Computed values

- RuF4 on Al-terminated RuAl(100) with 11.2 F atoms per nm² preadsorbed, slab cell with a surface area of 1.07 nm²: rev-vdW-DF2 (remark: the surface itself rearranges; the layer rearranges into a higher form than its reference, and a lower one may exist) closest Ru(ads)–Al(surf) contact 2.62 angstrom, d_min(Ru_ads-Ru_surf) 2.92 angstrom, closest F(ads)–Al(surf) contact 1.78 angstrom, length of the longest Ru-F bond within the adsorbed species 2.07 angstrom